Computed values

[r2SCAN meta-GGA] Sr2(AsO4)Cl in Pbcm: modulus of rigidity (G) = 34 GPa, Young modulus = 85 GPa
[r2SCAN+rVV10] Cu(N2)(AsF6) in P2_1/c: modulus of rigidity (G) = 8 GPa, Young modulus = 21 GPa
[r2SCAN meta-GGA] Au5Al12Si in C2/m: modulus of rigidity (G) = 57 GPa, Young modulus = 146 GPa
[r2SCAN+rVV10] CsHf6O2N7 in C2/m: modulus of rigidity (G) = 37 GPa, Young modulus = 97 GPa
[r2SCAN meta-GGA] TiSi5O12 in P2: modulus of rigidity (G) = 34 GPa, Young modulus = 75 GPa
[r2SCAN meta-GGA] Hf2WB6 in R-3m: modulus of rigidity (G) = 208 GPa, Young modulus = 501 GPa
[r2SCAN meta-GGA] NiTaWO6 in P42nm: modulus of rigidity (G) = 100 GPa, Young modulus = 259 GPa
[r2SCAN+U+rVV10] Li2MoO4 in Fd-3m: modulus of rigidity (G) = 43 GPa, Young modulus = 108 GPa